When PtTe2 in P-3m1 is calculated with r²SCAN+rVV10, the area-normalized exfoliation energy is 26.5 meV/Å².